[vdW-DF-cx] MnCoS2 in P-4m2: calculated VBM–CBM gap = 0.0 eV
[HSE06] Rb2Al2Se3S in P1, under 1 GPa pressure: calculated min. direct gap = 3.919 eV
[PET-OMat-S (machine-learned potential)] Nb4Ru3PtSi8 in I-42m: min. optical phonon freq. at Γ (imag. as negative) = 31.20 cm^-1
[CAM-B3LYP] TiBr2I2 in Cmmm, [001], [100] shear strain component = +1.8%: calculated VBM–CBM gap = 4.0 eV